IrRh₂Si₂ [C2/m] by hybrid DFT (HSE06) → calculated band gap 0.00 eV
NbIrSn [F-43m] by DFT-PBEsol → volume 19.5 Å³/atom
AuCdZr₂ [P4mm] by SevenNet-0 (machine-learned potential) → volume 21.2 Å³/atom
I₃Sn [C2/m] by HSE06+D3 → volume 53.0 Å³/atom
Li₄S₆SiSn [Cm] by hybrid DFT (HSE06) → lowest optical phonon at the zone centre (negative if imaginary) 82.52 cm⁻¹
CsK₂O₈P₂Sc [P3̄m1] by DFT-PBEsol → static dielectric constant 10.5
CsRbTe [P4₂/mmc] by DFT (r2SCAN) → formation energy -1.22 eV/atom
AgF₄La [P4/mmm] by DFT (r2SCAN) → mean electronic relative permittivity 2.612, long-wavelength refractive index (mean over directions) 1.616, birefringence (extraordinary less ordinary index) -0.018
Al₂NP [Pmn2₁], (001) in-plane biaxial strain of -1.5% by hybrid DFT (HSE06) → calculated smallest direct gap 1.122 eV
HgMg₃S₄ [Cmmm] by PBEsol+D3 → volume 18.0 Å³/atom
MgS₂Se₂Zn₃ [C2] by DFT-PBEsol → static dielectric constant 9.0
AuBr₃Cs₂Rb₂ [Cmmm] by DFT (r2SCAN) → mean electronic relative permittivity 2.683, long-wavelength refractive index (mean over directions) 1.638
AuCuGaInTe₄ [I4̄] by DFT (LDA) → volume 28.8 Å³/atom
BaO₁₂Sr₃Ti₄ [P4/mmm] by DFT-PBEsol → volume 12.0 Å³/atom
F₆K₃Zn [P1̄] by PET-MAD-S 1.6 (machine-learned potential) → shear modulus (Hill average) 12.72 GPa, Young's modulus (Hill average) 34.56 GPa, Poisson's ratio (Hill average) 0.358, longitudinal speed of sound in a polycrystal 4.344 km/s, transverse speed of sound in a polycrystal 2.043 km/s, elastic Debye temperature 270.8 K
Ba₃O₉W₂ [R3̄m] by hybrid DFT (HSE06) → calculated band gap 4.14 eV
InOSn₃ [Pm3̄m], (001) in-plane biaxial strain of +2% by GAM → volume 25.0 Å³/atom
BiCoS₄ [C2/m] by r2SCAN+rVV10 → lowest optical phonon at the zone centre (negative if imaginary) 95.83 cm⁻¹
Al₂LuPd₄Y [P6̄m2] by PET-OMat-S (machine-learned potential) → volume 18.7 Å³/atom
Lu₂O₇Zr₂ [C2/m] by vdW-DF → calculated smallest direct gap 4.571 eV
K4AuBr2Cl [P2/m] by DFT (LDA) (remark: doubtful) → hole mass (harmonic mean over directions) 1.691 m_e
Ta3W5 [I-4m2] by DFT-PBEsol → elastic constant C33 448.7 GPa, elastic constant C44 107.2 GPa, Poisson's ratio (Hill average) 0.317, longitudinal speed of sound in a polycrystal 4.823 km/s, transverse speed of sound in a polycrystal 2.494 km/s, elastic Debye temperature 328.1 K
MoSe₂Te₆V₃ [P3m1] by r2SCAN+rVV10 → formation energy -0.47 eV/atom
Al₃As₃InN [P3m1] by GFN1-xTB (tight binding) → volume 20.1 Å³/atom
TaNiGa [F-43m], -1% biaxial strain in the (001) plane by optB88-vdW (remark: without LO-TO splitting) → highest zone-center phonon frequency 271 cm-1
Ba₄O₅Sr [I4/m] by DFT (r2SCAN) → lowest optical phonon at the zone centre (negative if imaginary) 71.57 cm⁻¹, mean electronic relative permittivity 3.830, long-wavelength refractive index (mean over directions) 1.957, birefringence (extraordinary less ordinary index) 0.004
Ge₇Si₃ [R3m] by PET-OMAD-S (machine-learned potential) → bulk modulus 71 GPa
SrCdO2 [Pnma] by DFT (r2SCAN) (remark: without LO-TO splitting) → highest zone-center phonon frequency 542 cm-1
LaCo2Ga [R-3m] by DFT-PBEsol → longitudinal speed of sound in a polycrystal 4.427 km/s, transverse speed of sound in a polycrystal 2.336 km/s, elastic Debye temperature 297.9 K
GeNa₂S₃SeZn [Cm] by PET-OMAD-S (machine-learned potential) (remark: without LO-TO splitting) → highest zone-center phonon frequency 375 cm-1
AuI₂K [C2/m] by optB88-vdW (remark: doubtful: it relaxed to a cell whose proportions differ from the given one's by over 8%) → volume 52.1 Å³/atom
CrSn₂ [P6₂22] by DFT (r2SCAN) (remark: not the ground state) → density of states within about 0.2 eV of the Fermi level 0.575 states/eV per atom, spin polarisation near the Fermi level -1.82 %, largest spin moment on one atom 4.026 μB